First-principles data

AuGa3 (space group Pm-3n) by optB88-vdW => formation energy per atom -0.03 eV atom⁻¹
TiW2NbO8 (space group Pmmm) by RPBE (remark: doubtful: it includes the strain energy of another functional's geometry) => formation energy per atom -2.10 eV atom⁻¹
YSc6InN8 (space group Cmmm) by PBE => formation energy per atom -1.57 eV atom⁻¹
GaAl6NAs6 (space group Imm2) by PBE => formation energy per atom -0.44 eV atom⁻¹
AlBP2 (space group P3m1) by PBEsol => formation energy per atom -0.20 eV atom⁻¹
CaPbTi2O5Se (space group Amm2) by SevenNet-l3i5 (machine-learned potential) => formation energy per atom -2.41 eV atom⁻¹
TiVO4 (space group I-4m2) by PBEsol => formation energy per atom -2.77 eV atom⁻¹
Ru4HgPb (space group P-6m2) by PBEsol => formation energy per atom 0.74 eV atom⁻¹
aluminium antimonide by rSCAN => formation energy per atom -0.29 eV atom⁻¹ [measured: formation enthalpy -50.4 kJ/mol (298 K)]
cubic perovskite yttrium monoaluminate by r2SCAN => formation energy per atom -3.59 eV atom⁻¹ [measured: YAlO3 (perovskite, Pnma): formation enthalpy -1813.4 kJ/mol (298 K)]
thallium gallium ditelluride (space group R-3m) by PBEsol => formation energy per atom -0.20 eV atom⁻¹
ilmenite-type MnSnO3 (space group R-3) by PBE => formation energy per atom -1.49 eV atom⁻¹
Sn4Se3Te (space group R-3m) by PET-MAD-S 1.6 (machine-learned potential) => formation energy per atom -0.38 eV atom⁻¹
PtPdCo2Ge4 (space group Pm) by PBE => formation energy per atom -0.31 eV atom⁻¹
CoZnOS (space group P3m1) by PBEsol => formation energy per atom -0.55 eV atom⁻¹
MgZnO2 (space group P3m1) by PBE (remark: doubtful: it includes the strain energy of another functional's geometry) => formation energy per atom -1.96 eV atom⁻¹